[LDA] Ga4 S2 Se1 Te1, Sb incorporated on the Se sublattice (Sb_Se) in a sheet, 1 in every 4 substituted (remark: doubtful): work function Φ = 5.40 eV
[HSE06] Ir1 Mn5 (space group No. 189), (101̄0) face, 7.6 Å slab: work function Φ = 4.44 eV
[HSE06] Ga2 Mg1 Pt2 Zn2 (space group No. 166), (112̄0) face, 8.6 Å slab: work function Φ = 4.49 eV
[HSE06] Pt2Au (space group I4/mmm), (110) surface, 4.0 Å film: work function Φ = 5.71 eV
[r²SCAN] Ti5Ni6Al (space group Immm), (001) surface, 12.0 Å film: work function Φ = 4.01 eV
[r²SCAN] Al1 Zn4 (space group No. 166), (0001) face, 10.9 Å slab: work function Φ = 4.33 eV
[LDA] Cu2 Si2 Yb1 (space group No. 139), (100) face, 7.8 Å slab: work function Φ = 4.39 eV
[LDA] Zr2PdAl2 (space group P4/mbm), (100) surface, 19.4 Å film: work function Φ = 3.71 eV
[r²SCAN] Ni3GaTe2, sheet: work function Φ = 4.36 eV
[PBEsol] Ag1 Ba5 Zn4 (space group No. 123), (110) face, 11.3 Å slab: work function Φ = 2.51 eV
[HSEsol] Co2 Ga3 Rh1 Zr3 (space group No. 189), (101̄0) face, 12.0 Å slab: work function Φ = 4.09 eV
[HSE06] indium monobismuthide, thin (010)-oriented layer, about 8 Å thick, orientation given in the ordered crystal's axes, with thallium in place of the outermost indium: work function Φ = 4.23 eV
[HISS] Ir1 Ta1 Zn2 (space group No. 216), (110) face, 10.9 Å slab: work function Φ = 4.66 eV
[r²SCAN] Au1 Bi1 Pd1 Sn1 (space group No. 156), (112̄0) face, 8.6 Å slab: work function Φ = 4.46 eV
[r²SCAN] Au1 Pd3 (space group No. 139), (100) face, 7.9 Å slab: work function Φ = 5.19 eV
[HSE06] Au1 Sn1 (space group No. 221), (110) face, 12.3 Å slab: work function Φ = 4.33 eV
[r²SCAN+rVV10] Ag1 Co1 (space group No. 164), (101̄0) face, 4.7 Å slab: work function Φ = 4.57 eV
[PBEsol] In1 S1 Sb1 Se2, neutral In vacancy defect (Vac_In) in a sheet, 35-site supercell (remark: doubtful: the cells may differ in a second way, such as a distortion that only some of them made, so their differences needn't come from the stated change): work function Φ = 5.46 eV
[PBEsol] Rb2TcBr2I4 (space group C2/m), (001) surface, 12.6 Å film (remark: doubtful: a label or description may not fit the structure that was computed): work function Φ = 5.10 eV
[HSE06] Pd2 Pt4 V1 (space group No. 12), (110) face, 3.5 Å slab: work function Φ = 4.83 eV
[r²SCAN] Ir1 Sb2 (space group No. 14), (001) face, 9.1 Å slab: work function Φ = 4.66 eV
[mBEEF] CuAl2-type Ta₂Ni (space group No. 140), (100) face, 12.3 Å slab: work function Φ = 3.67 eV
[r²SCAN+SOC] Mo3 Si4 Zr2 (space group No. 14), (010) face, 10.1 Å slab: work function Φ = 3.65 eV
[r²SCAN+D3(BJ)] Au3 Mg8 Sn2 (space group No. 65), (010) face, 13.7 Å slab: work function Φ = 4.49 eV
[r²SCAN+D3(BJ)-ATM] Ba1 Ga2 Ge2 (space group No. 139), (100) face, 13.4 Å slab: work function Φ = 3.83 eV
[PBEsol] Mg1 Si2 Sr1 Zn2 (space group No. 164), (112̄0) face, 4.2 Å slab: work function Φ = 3.81 eV
[r²SCAN] La1 Ni1 P2 Rh1 (space group No. 129), (100) face, 6.1 Å slab: work function Φ = 3.70 eV
[r²SCAN+SOC] Al2 Pd8 Sb1 (space group No. 12), (100) face, 19.8 Å slab: work function Φ = 4.55 eV
[HSE06] Bi2SbTe (space group R-3m), (11-20) surface, 11.5 Å film (remark: doubtful): work function Φ = 4.27 eV
[HSE06] Mg2 Pd3 Zn4 (space group No. 12), (010) face, 7.8 Å slab: work function Φ = 4.02 eV
[PBEsol] molybdenum diarsenide (space group No. 12), (110) face, 12.1 Å slab: work function Φ = 4.76 eV
[PBEsol] VCdI4, neutral Cd vacancy in a sheet, 36-atom cell: work function Φ = 4.96 eV